crystal, case, functional, remark, "Ea,rev (from separately adsorbed products) [eV]", transition-state energy relative to the gas-phase reactant [eV]
decomposition of N2O* to N2* + O* over Ir(111) in the presence of coadsorbed cyclopentadienyl (Cp) at 1.9 nm⁻², surface cell area 1.61 nm², r2SCAN+rVV10//rev-vdW-DF2, "the same calculation in rev-vdW-DF2 missed its lab check on clean surfaces' barriers; the layer has a lower arrangement that the search missed; counts from the reactant's rearranged layer; the top may be too high, as its layer is in a higher form than the reactant's", 2.37, -0.89